compound	symmetry	system	functional	remark	result
ordered As$_{2}$Se$_{1.5}$S$_{1.5}$	-	two-dimensional crystal	DFT (PBE)	-	avg. NN distance r$_{NN}$ 2.333 Å; thickness excluding van der Waals radii 2.756 Å; unit-cell edge length b 11.71 Å; mean nearest-neighbour (NN) distance of sulfur for a coordination number of 2 2.298 Å; mean nearest-neighbour (NN) distance of selenium for a coordination number of 2 2.442 Å
CdMnBr3Cl	-	sheet	WC	doubtful	ionisation energy 5.94 eV
SnGeSb$_{4}$Te$_{8}$	Cm, no. 8	-	PBE+D3(BJ)	-	mean interlayer d-spacing 13.61 Å
ZrTaMo	Cmmm, no. 65	-	DFT (PBE)	-	unit-cell parameter a 4.946 Å; unit-cell edge length b 13.85 Å; c-axis lattice parameter 3.297 Å; theoretical density 10.82 g/cc; avg. NN distance r$_{NN}$ 2.720 Å; shortest interatomic distance d$_{min}$ 2.653 Å